First-principles data

According to r2SCAN + dilute-defect thermodynamics, a single additional Al atom in Al₃Li [Pm-3m] (occupying a Li site after displacing its Li atom) (remark: not checked against measurements) has a low-T effective defect formation energy, E_f^eff, for the on-stoichiometry crystal of 2.36 eV.